Calculated properties

We ran DFT-PBEsol on NaLiTaNbO6 (R3) and found that its electron effective mass is 1.23 m_e.
When a sheet of BiTeCl (P63mc) (3 layers) is calculated with PBE+D3(BJ) (remark: doubtful), the IP is 6.85 eV.
When a sheet of Hf2ZrSe6 (P-31m) (4 layers) is calculated with optB88-vdW, the electron affinity is 5.40 eV.
We ran DFT-PBE on PdPtCd4MgZn (Fmm2) and found that its average nearest-neighbor distance around Mg (CN = 12) is 2.959 Å.